Computed values

Sc₅ZrAu₄ in P4/mmm, Zn-for-Au substitution (site 2 of 2), on 1 of 16 sublattice sites | OFR2 (remark: doubtful: it includes the strain energy of another functional's geometry) | substitution energy: 0.82 eV
LaAu₂ZnAl₂ in C2/m, Cd-for-Au substitution, on 1 of 8 sublattice sites | PBEsol | substitution energy: 1.26 eV
Cs₅Hg₁₉ in I4/m, Au-for-Hg substitution (4-fold site), on 1 of 19 sublattice sites | LDA (remark: doubtful: it includes the strain energy of another functional's geometry) | substitution energy: 0.12 eV
monoclinic gadolinia in C2/m, Sc-for-Gd substitution (site 1 of 3), on 1 of 12 sublattice sites | MACE-MPA-0 (machine-learned potential) | substitution energy: 0.34 eV
beta-BaV₂P₄O₁₄, Ti-for-vanadium substitution, on 1 of 4 sublattice sites | PBEsol | substitution energy: -1.95 eV
LaInPo₂ in Amm2, Pb-for-In substitution, on 1 of 6 sublattice sites | r2SCAN+rVV10+SOC (remark: doubtful: it includes the strain energy of another functional's geometry) | substitution energy: 0.64 eV
HfNi₂As₂ in P3̄m1, Pt-for-Ni substitution, on 1 of 12 sublattice sites | LDA (remark: doubtful: it includes the strain energy of another functional's geometry) | substitution energy: 0.40 eV
stannite CuZn2InS4 in I-42m, Ga substituting for Zn, 1 in 8 | MACE-MPA-0 (machine-learned potential) | substitution energy: 0.55 eV
Ag7In2Ga2Sn in Cmmm, Cd substituting for Ag (next to 8 Ag and 4 Sn), 1 in 14 | PBEsol | substitution energy: 0.11 eV
double perovskite strontium aluminum niobate, Rb-for-Sr substitution, on 1 of 8 sublattice sites | PBEsol | substitution energy: 4.85 eV
Ti₂Ru in I4/mmm, vanadium-for-Ti substitution, on 1 of 18 sublattice sites | LDA (remark: doubtful: it includes the strain energy of another functional's geometry) | substitution energy: 0.25 eV
Sr₂LaInTe₄ in P2/m, Sb-for-Te substitution (next to 2 In, 1 La and 3 Sr), on 1 of 16 sublattice sites | SG4 (remark: doubtful: it includes the strain energy of another functional's geometry) | substitution energy: 1.43 eV